We ran a second structure type on RbHgSb (space group P6_3/mmc) (type: half-Heusler) and found that its change of volume to the half-Heusler form is -8.1 % and its calculated change of the functional's gap to the half-Heusler form is 0.00 eV.